Computed values

Compound & Space group & System & Theory & Remark & Hf-177 isotropic HFCC [MHz] & Axial part (A∥ − A_iso)/2 of the ¹⁷⁷Hf hyperfine tensor [MHz] \\
\hline
monoclinic HfO2 & - & N_i-Nb_Hf pair, charge -1, spin 1/2, about C1 symmetry, nucleus: Hf with 7 O at 2.03 to 2.27 Å, 3.95 Å from the atom with the most spin & DD-PBE0 on HSE06 geometries & hardly checked against measurements for such a metal; this charge is never the stable one; the isotropic part lacks core polarization & 5.85 & 0.24 \\
ordered Hf0.5Zr0.5O2 & Pc, no. 7 & Ta_Hf-Al_Hf pair, polar orthorhombic phase, Hf and Zr in alternate (001) planes, charge +1, spin 1/2, about C1 symmetry, nucleus: Hf with 7 O at 2.05 to 2.27 Å, 3.72 Å from the atom with the most spin & DFT-HSE06 & the isotropic part lacks core polarization & -5.15 & 0.18 \\
HfSiO4 & I41/amd & N on O's site next to N on O's site, charge -1, spin 1/2, about C1 symmetry, nucleus: Hf with 7 O at 2.11 to 2.29 Å and 1 N at 2.14 Å, 2.14 Å from the atom with the most spin & DD-PBE0 on HSE06 geometries & this charge is never the stable one; the isotropic part lacks core polarization & -22.1 & 1.11 \\
alpha-Al2O3 & R-3c, no. 167 & Hf_Al-Hf_Al pair, charge -1, spin 1/2, about Ci symmetry, nucleus: Hf with 6 O at 2.07 to 2.21 Å, part of the defect and with the most spin, mean of 2 alike & PBEsol on HSE06 geometries & hardly checked against measurements for such a metal; the orbital term is left out, and may be large; the isotropic part lacks core polarization & 12.2 & -9.63 \\
wurtzite AlN & P6_3mc, no. 186 & O_N-Hf_Al pair, charge +1, spin 1/2, about C1 symmetry, nucleus: Hf with 3 N at 1.99 to 2.10 Å and 1 O at 2.13 Å, part of the defect and with the most spin & PBEsol on HSE06 geometries & hardly checked against measurements for such a metal; the orbital term is left out, and may be large; the isotropic part lacks core polarization & 181 & 23.9 \\
hexagonal La2O3 & P-3m1 & Hf on La's site next to interstitial O, charge +2, spin 1/2, about C1 symmetry, nucleus: Hf with 6 O at 2.05 to 2.27 Å, part of the defect, 3.2 Å from the atom with the most spin & r²SCAN on HSE06 geometries & the isotropic part lacks core polarization & -10.2 & -0.29 \\